{"compound": "Ba6Sn3Al2In", "space_group": "Cm", "method": "PBEsol", "formation energy per atom [eV/atom]": -0.41}
{"compound": "CoFe7", "space_group": "P-6m2, no. 187", "method": "r²SCAN", "min. optical phonon freq. at Γ (imag. as negative) [1/cm]": 83.00}
{"compound": "Ti8C5", "space_group": "R-3m, no. 166", "method": "HSE12", "DOS within ~0.4 eV of EF [states/eV per atom]": 0.300}
{"compound": "InNiRuZr", "space_group": "F-43m, no. 216", "system": "scandium dopant on a zirconium site, 1 in 8", "method": "r2SCAN+SOC", "substitution energy E_sub [eV]": -0.12}
{"compound": "Pd9MnSc2", "space_group": "P4/mmm, no. 123", "system": "neutral manganese antisite on the palladium site (site 1 of 4), 24-atom cell", "method": "HSE06", "DOS within ~0.4 eV of EF [states/eV per atom]": 0.334, "electron spin polarization in an energy window around EF [%]": -4.43, "net spin magnetization integrated over the cell [Bohr magnetons]": 14.54, "largest on-site spin moment [Bohr magnetons]": 4.461}
{"compound": "HfCo2Si2", "space_group": "I4/mmm, no. 139", "system": "gold dopant on a silicon site, 1 in 10", "method": "OFR2", "remark": "doubtful: it includes the strain energy of another functional's geometry", "substitution energy E_sub [eV]": 2.48}
{"compound": "GaPt3Sr2Si4", "space_group": "C222, no. 21", "system": "aluminum dopant on a silicon site (site 1 of 3), 1 in 12", "method": "PET-OMAD-S (machine-learned potential)", "substitution energy E_sub [eV]": -0.08}
{"compound": "Cu2ZnGa2Se3S2", "space_group": "Cm", "method": "r²SCAN", "effective mass of electrons [m0]": 0.12}
{"compound": "(110)-oriented SnAu8 surface", "space_group": "I4/mmm, no. 139", "system": "12.5 Å film", "method": "PBEsol+D3(BJ)-ATM", "DOS within ~0.2 eV of EF [states/eV per atom]": 0.331}
{"compound": "Hg2MgSSe2", "space_group": "P1, no. 1", "method": "WC", "remark": "doubtful: the gap is so narrow that the bands may be crossed or inverted", "calculated bandgap energy [eV]": 0.12}
{"compound": "(110)-oriented MgCN2 surface", "space_group": "I-42d, no. 122", "system": "12.6 Å film", "method": "HISS", "remark": "doubtful: the cells may differ in a second way, such as a distortion that only some of them made, so their differences needn't come from the stated change", "calculated direct band gap [eV]": 6.007}
{"compound": "Mo2V7", "space_group": "C2/m, no. 12", "method": "r2SCAN+D3(BJ)-ATM", "DOS within ~0.2 eV of EF [states/eV per atom]": 1.305}
{"compound": "Bi2Pb2Se5", "space_group": "P-3m1, no. 164", "system": "antimony dopant on a lead site, 1 in 8", "method": "r2SCAN+rVV10", "calculated widest gap in the density of states around EF [eV]": 0.643, "calculated HOMO-LUMO gap [eV]": 0.000}
{"compound": "AgLi2I3", "space_group": "Cmc2_1, no. 36", "method": "PBEsol", "crystallographic density Dx [g/cc]": 4.306, "mean distance to the closest neighbouring atom [Å]": 2.747, "cell parameter a [Å]": 13.49, "b [Å]": 7.799, "lattice constant c [Å]": 7.367, "mean separation ⟨d⟩ between silver and its 4 closest neighbors [Å]": 2.796}
{"compound": "(10-10)-oriented MoFe2 surface", "space_group": "P6_3/mmc, no. 194", "system": "12.0 Å film", "method": "vdW-DF2", "remark": "doubtful: it includes the strain energy of another functional's geometry", "γ_surf [J/m²]": 2.39}
{"compound": "PdFeYSi2", "space_group": "I-4m2, no. 119", "method": "PBEsol", "bulk modulus K [GPa]": 154}
{"compound": "(110)-oriented Sn2GaSb surface", "space_group": "I-42d, no. 122", "system": "6.7 Å film", "method": "HSEsol", "calculated bandgap energy [eV]": 0.00}
{"compound": "Sc4IrBi2", "space_group": "I4/mcm", "method": "r2SCAN+rVV10+SOC", "DOS within ~0.4 eV of EF [states/eV per atom]": 0.620}
{"compound": "(010)-oriented Ag2GeTe3 surface", "space_group": "Cc, no. 9", "system": "13.3 Å film", "method": "SevenNet-0 (machine-learned potential)", "γ_surf [J/m²]": 0.20}
{"compound": "IrCu3", "space_group": "P4/nmm", "system": "(100) surface, 5.4 Å film", "method": "SG4", "remark": "doubtful: it includes the strain energy of another functional's geometry", "γ_surf [J/m²]": 2.30}
{"compound": "Y6C2NTe3", "space_group": "C2/m", "system": "(010) surface, 5.6 Å film", "method": "PBEsol", "DOS within ~0.2 eV of EF [states/eV per atom]": 0.622}
{"compound": "Ti4IrCo", "space_group": "P4/mmm", "method": "PET-OMat-S (machine-learned potential)", "min. optical phonon freq. at Γ (imag. as negative) [1/cm]": 109.0}
{"compound": "BaGeAs2", "space_group": "I-42d", "system": "(110) surface, 13.2 Å film", "method": "HSE06", "calculated direct band gap [eV]": 1.647}
{"compound": "(110)-oriented Mo2NbTi surface", "space_group": "Fm-3m, no. 225", "system": "6.7 Å film", "method": "r²SCAN", "mean distance to the closest neighbouring atom [Å]": 2.729, "separation of the film's two opposite outermost atomic planes [Å]": 4.479, "minimum nearest-neighbour distance [Å]": 2.699}
{"compound": "MgCd3O4", "space_group": "Pmmm", "method": "PBEsol", "DOS within ~0.4 eV of EF [states/eV per atom]": 0.133, "isotropic shear modulus μ (Hill approximation) [GPa]": 58.16, "Hill Young's modulus EH [GPa]": 154.2, "Poisson's ratio (Voigt–Reuss–Hill average)": 0.326, "longitudinal wave speed cL in a polycrystal [km s⁻¹]": 5.591, "polycrystalline transverse sound velocity [km s⁻¹]": 2.840}
{"compound": "2H-SnS2", "space_group": "P-3m1", "system": "sheet, 1 layer", "method": "PET-OMat-S+D3(BJ) (machine-learned potential)", "energy of cleavage [J/m²]": 0.31}
{"compound": "H2MnP2O7", "space_group": "C2/c, no. 15", "system": "chromium dopant on a manganese site, 1 in 4", "method": "LDA+U", "net spin magnetization integrated over the cell [Bohr magnetons]": 19, "largest on-site spin moment [Bohr magnetons]": 4.628}
{"compound": "IrLaSr", "space_group": "P2_1/m, no. 11", "system": "platinum dopant on an iridium site, 1 in 8", "method": "r2SCAN+SOC", "DOS within ~0.4 eV of EF [states/eV per atom]": 0.568}
{"compound": "(10-11)-oriented Al4Pt2Ti surface", "space_group": "R-3m, no. 166", "system": "10.9 Å film", "method": "PBEsol", "work function Φ [eV]": 4.56}
{"compound": "HfTi2VSe8", "space_group": "P2/m", "system": "sheet, 1 layer", "method": "r²SCAN", "remark": "doubtful: it includes the strain energy of another functional's geometry", "formation energy per atom [eV/atom]": -1.20}
{"compound": "LaAgZn2", "space_group": "Fm-3m", "system": "(110) surface, 9.7 Å film", "method": "HISS", "work function Φ [eV]": 3.50}
{"compound": "HfTiMoNi", "space_group": "F-43m", "system": "(110) surface, 4.4 Å film", "method": "r²SCAN", "mean distance to the closest neighbouring atom [Å]": 2.497, "separation of the film's two opposite outermost atomic planes [Å]": 2.416, "minimum nearest-neighbour distance [Å]": 2.441}